Within DFT (r2SCAN), Pb5Cl2Br8 [P4/n] (remark: doubtful) is found to have an electron effective mass m* of 0.97 mₑ. Within DFT (r2SCAN), Cs2Te3 [Cmc21] (+0.75% shear strain between [100] and [010]) is found to have an electron effective mass m* of 0.43 mₑ. TiSiC2 [P63mc] (+1.5% biaxial strain in the (0001) plane) was studied in DFT (PBE), where its electron effective mass m* equals 0.40 mₑ. wurtzite BP [P63mc] (-0.5% biaxial strain in the (0001) plane) was studied in SCAN, where its electron effective mass m* equals 0.34 mₑ. As measured, unstrained BP (zincblende, F-43m) has an electron mass of 0.67 m_e (300 K). SrAl2HfO6 [P4/mmm] was studied in DFT (PBEsol), where its electron effective mass m* equals 0.55 mₑ. thortveitite-type In2Si2O7 was studied in DFT-LDA, where its electron effective mass m* equals 0.36 mₑ. Within DFT (PBEsol), GaAl7P8 [Pm] (+1% uniaxial strain along [010]) is found to have an electron effective mass m* of 0.31 mₑ. SrPbTi2O6 [I-42m] (+0.5% biaxial strain in the (001) plane) was studied in DFT (PBE), where its electron effective mass m* equals 0.62 mₑ. Within DFT (PBEsol), GaNbO4 [I-4m2] (remark: doubtful) is found to have an electron effective mass m* of 0.54 mₑ. LiBiHf2O6 [P4/mmm] was studied in DFT (r2SCAN), where its electron effective mass m* equals 0.47 mₑ. rocksalt CsF (at 4 GPa) was studied in WC, where its electron effective mass m* equals 0.57 mₑ. Within DFT-LDA, ScIn2GaN4 [Cm] (-1.5% biaxial strain in the (001) plane, other dimensions held) is found to have an electron effective mass m* of 0.16 mₑ.